Calculated properties

* Ca4LuO(BO3)3 (LuCOB) in Cm, #8: r²SCAN (remark: signs depend on the cell's orientation) linear EO (Pockels) coefficient r62 -1.36 pm/V, linear EO (Pockels) coefficient r21 -0.97 pm/V, linear EO (Pockels) coefficient r33 0.93 pm/V, linear EO (Pockels) coefficient r11 0.91 pm/V, linear EO (Pockels) coefficient r42 -0.89 pm/V, linear EO (Pockels) coefficient r31 0.81 pm/V
* actinium bismuth iridium oxide (Ac2BiIrO8) in P-1, #2, temp. 300 K: r²SCAN cubic anharmonicity of the forces at classical thermal amplitudes as a percentage of the harmonic term 15, percent of heat-carrying phonon scattering due to four-phonon processes 5, Wigner coherence term as a percentage of total κ_L 3
* InAlO3 in P63/mmc: r²SCAN temperature coefficient of the band gap at 300 K -0.69 meV/K, zero-point motion correction to the bandgap -516 meV, ΔE_g at 300 K relative to the static-lattice gap -610 meV, ΔE_g (0 K → 300 K) -94 meV, average electronic contribution to the dielectric constant 3.60
* NaH3Se2O6 (sodium trihydrogen selenite) in P21/c, #14: r²SCAN (remark: has imaginary modes) softest phonon mode frequency (negative if unstable) -736 1/cm, largest phonon frequency in the Brillouin zone 2830 1/cm, maximum longitudinal phonon frequency at the Gamma point 2830 1/cm
* BaMgBiF in P4/nmm, holes: r2SCAN with spin–orbit coupling (remark: The undoped crystal's own electrons and holes change the coefficient by 10 μV/K or more up to 10¹⁸ per cm³ at 900 K, and the second set's often at heavier doping and lower temperature too. Those values hang on the gap, and on giving electrons and holes the same relaxation time. r2SCAN usually makes a gap too narrow. HSE06 gives these bands a gap of 0.90 eV) max. power factor/τ (Seebeck magnitude ≥ 100 μV/K, T = 600 K) 11 ×10¹⁰ W/(m K² s), max. power factor/τ (Seebeck magnitude ≥ 100 μV/K, T = 900 K) 27 ×10¹⁰ W/(m K² s)
* NASICON-type SrZr4(PO4)6, O 1s core level: HSE binding energy with respect to the top of the valence band 527.49 eV
* gamma-CuMoO4 in P-1, at 300 K: r²SCAN κ_ph ∥ a 3.6 W/m·K, κ_lat (b axis) 1.9 W/m·K, κ_lat (c axis) 2.5 W/m·K
* AgCuCr4Se8 in F-43m, at 300 K: r²SCAN (remark: metallic, and in good metals electrons carry most of the heat; the lattice part leaves out scattering by electrons, so may be too high) lattice contribution to the thermal conductivity 5.4 W/m·K, isotope-pure lattice thermal conductivity (LTC) 5.5 W/m·K, κ_lat (grain size 100 nm) 2.9 W/m·K, thermal diffusivity α (lattice only) 2.9 mm²/s, volumetric heat capacity at constant volume 1.88 MJ/(m³ K), heat-capacity-weighted anharmonic phonon linewidth as a percentage of frequency 0.85